First-principles data

[DFT (PBEsol)] Mg2CdZn5O8 (Cm, No. 8), biaxial ε_∥ = +1%, (001) plane: electron effective mass = 0.18 mₑ
[DFT (PBEsol)] HfO2 (hafnium dioxide) (C2/m, No. 12): electron effective mass = 2.76 mₑ
[PBE+D3(BJ)] Mo4SSe7 (Cm, No. 8), [010] axis strained uniaxially by +0.8% (remark: doubtful): electron effective mass = 0.54 mₑ
[GFN1-xTB (tight binding)] zinc blende carborundum, biaxial ε_∥ = +3%, (111) plane: electron effective mass = 0.44 mₑ; vs experiment: unstrained SiC (zincblende, F-43m): electron mass = 0.31 m_e
[DFT (PBEsol)] Ga3AlN4 (P3m1), +0.5% biaxial strain in the (0001) plane: electron effective mass = 0.22 mₑ
[revPBE+D3(BJ)] GeSiO4 (P21, No. 4), biaxial ε_∥ = +0.8%, (001) plane: electron effective mass = 0.66 mₑ
[DFT-LDA] Ga2Al2P3As (Pm, No. 6), biaxial ε_∥ = +3.6%, (100) plane: electron effective mass = 0.09 mₑ
[DFT (PBEsol)] CdZn3S4 (P3m1, No. 156): electron effective mass = 0.16 mₑ
[PBE+D3] Sn3S5Se (P3m1, No. 156), +2% strain along the [11-20] axis, no transverse cell relaxation: electron effective mass = 0.41 mₑ
[DFT (PBE)] Zn6S5Te (Cm, No. 8), [100] axis strained uniaxially by +1%: electron effective mass = 0.15 mₑ
[PBEsol+U] HfSnSi2O8 (Immm, No. 71): electron effective mass = 0.34 mₑ
[LDA (VWN)] moschelite (dimercury diiodide), under an applied pressure of 1 GPa: electron effective mass = 0.17 mₑ
[DFT (PBE)] TaVSe5 (Pm, No. 6) (remark: doubtful): electron effective mass = 2.79 mₑ
[DFT (r2SCAN)] HfZrSi2O8 (P2, No. 3): electron effective mass = 0.98 mₑ
[DFT (PBEsol)] defect chalcopyrite ZnGa2S4 (I-4): electron effective mass = 0.21 mₑ
[DFT (PBE)] SiSbAsO7 (P63, No. 173), under biaxial strain of +2.4% in the (11-20) plane, other dimensions fixed: electron effective mass = 0.51 mₑ
[RPBE] Pb2HfTiO6 (I4mm, No. 107), biaxial ε_∥ = -2%, (100) plane: electron effective mass = 0.47 mₑ
[optB88-vdW] hexagonal Ge2Sb2Te5 (P-3m1), +1% uniaxial strain along [11-20]: electron effective mass = 0.11 mₑ
[DFT (r2SCAN)] AlPO4 (aluminum orthophosphate) (I-4, No. 82), under biaxial strain of -2.25% in the (001) plane, other dimensions fixed: electron effective mass = 0.55 mₑ
[rev-vdW-DF2] LiAlO2 (lithium metaaluminate) (P4mm, No. 99), fixed LiGaO2 cell: electron effective mass = 0.35 mₑ
[DFT (PBE)] MnPO3 (C2/m, No. 12): electron effective mass = 2.21 mₑ
[DFT (r2SCAN)] cubic perovskite AlBiO3 (Pm-3m, No. 221): electron effective mass = 0.21 mₑ
[DFT (r2SCAN)] H2Cd2SiO5 (Imm2, No. 44), fixed H2Zn2SiO5 cell: electron effective mass = 0.41 mₑ
[GLLB-SC] natroxalate (NaCO2) (remark: doubtful: the differences between the cells may be largely numerical noise or rounding): electron effective mass = 4.44 mₑ
[DFT-LDA] Al4PAs2Sb (P3m1, No. 156) (remark: doubtful): electron effective mass = 0.21 mₑ
[GLLB-SC] ZrGeSi2O8 (P3, No. 143), under an applied pressure of 4 GPa: electron effective mass = 0.73 mₑ
[DFT (PBEsol)] SnMgO2 (P21/m, No. 11): electron effective mass = 0.65 mₑ
[DFT (PBEsol)] KMgYN2 (P-4m2, No. 115): electron effective mass = 0.32 mₑ
[DFT (PBEsol)] CdZn5SeTe5 (P3m1), +0.8% biaxial strain in the (11-20) plane: electron effective mass = 0.08 mₑ
[DFT-LDA] GaAl2P3 (Cc), +3.6% biaxial strain in the (010) plane, other dimensions held (remark: doubtful): electron effective mass = 0.35 mₑ
[PBE+D3(BJ)] Al2Se2ClBr (Pmm2): electron effective mass = 1.23 mₑ
[DFT (PBEsol)] Li2MnCl4 (Fmmm, No. 69), biaxial ε_∥ = +3%, (001) plane (remark: doubtful): electron effective mass = 9.03 mₑ